First-principles data

h-BN in P6_3/mmc, hexagonal, Cl-on-N substitution | r2SCAN+rVV10 | distance between Cl and its nearest neighbor B in the -2 charge state: 1.87 angstrom | magnitude of the Cl displacement from its lattice site for defect charge -2: 2.02 angstrom